In3GaTe3Se (Cm), +1.5% uniaxial strain along [010] / r2SCAN / longest Se bond length in the first coordination shell 3.015 angstrom / average lateral strain -0.507 %